At the r2SCAN level, trigonal AlO₃Si (P-31m, no. 162) (T = 600 K) shows a cubic anharmonic force as a percentage of the harmonic force at classical thermal displacements of 17, a percentage contribution of four-phonon processes to the scattering of heat-carrying phonons of 4 and a percentage contribution of tunneling to thermal conductivity of 3.
At the r2SCAN level, half-Heusler titanium nickel tin (T = 600 K) shows a cubic anharmonic force as a percentage of the harmonic force at classical thermal displacements of 20, a percentage contribution of four-phonon processes to the scattering of heat-carrying phonons of 7 and a percentage contribution of tunneling to thermal conductivity of 1.
At the r2SCAN+rVV10 level, SrMgSe2 (R-3m) (at 600 K) shows a cubic anharmonic force as a percentage of the harmonic force at classical thermal displacements of 27, a percentage contribution of four-phonon processes to the scattering of heat-carrying phonons of 20 and a percentage contribution of tunneling to thermal conductivity of 12.
At the r2SCAN+U level, monoclinic CaFeLaO₆Ta (Pc, no. 7) (T = 600 K) shows a cubic anharmonic force as a percentage of the harmonic force at classical thermal displacements of 22, a percentage contribution of four-phonon processes to the scattering of heat-carrying phonons of 10 and a percentage contribution of tunneling to thermal conductivity of 40.
According to r2SCAN, monoclinic aluminum vanadate (C2/m, no. 12) (T = 600 K) has a cubic anharmonic force as a percentage of the harmonic force at classical thermal displacements of 18, a percentage contribution of four-phonon processes to the scattering of heat-carrying phonons of 11 and a percentage contribution of tunneling to thermal conductivity of 14.
According to r2SCAN, monoclinic AgCuF₆Sc (C2/c, no. 15) (T = 300 K) has a cubic anharmonic force as a percentage of the harmonic force at classical thermal displacements of 24, a percentage contribution of four-phonon processes to the scattering of heat-carrying phonons of 21 and a percentage contribution of tunneling to thermal conductivity of 40.
At the r2SCAN+rVV10 level, monoclinic tantalum oxytribromide (C2/m, no. 12) (T = 600 K) shows a cubic anharmonic force as a percentage of the harmonic force at classical thermal displacements of 24, a percentage contribution of four-phonon processes to the scattering of heat-carrying phonons of 20 and a percentage contribution of tunneling to thermal conductivity of 9.
According to r2SCAN, orthorhombic MgP₂ (Pna2₁, no. 33) (T = 600 K) has a cubic anharmonic force as a percentage of the harmonic force at classical thermal displacements of 25, a percentage contribution of four-phonon processes to the scattering of heat-carrying phonons of 14 and a percentage contribution of tunneling to thermal conductivity of 3.